Calculated properties

C2N2O6S2 [C2/c] | HSE06+D3(BJ) (remark: without LO-TO splitting) | highest-frequency Γ mode without LO–TO splitting 1783 1/cm